Formula, Symmetry, measured, Method, Result
C40 tantalum disilicide, P6422, -, HSE06+D3, net magnetization 0.00 μB/atom
B27-titanium monoboride, -, formation enthalpy = -160.25 kJ/mol (298 K), DFT (LDA), formation energy per atom -0.88 eV atom⁻¹
alpha-nickel(II) sulfide, -, -, vdW-DF-cx, orientation-averaged shear modulus G 22.2 GPa; aggregate Young's modulus 63.6 GPa; polycrystalline Poisson's ratio ν 0.430; C11 195 GPa; C12 151 GPa; C13 112 GPa
PbF2, Fm-3m, "electronic permittivity = 2.9 (fluorite, approximate value)", DFT (PBE), high-frequency dielectric constant 3.29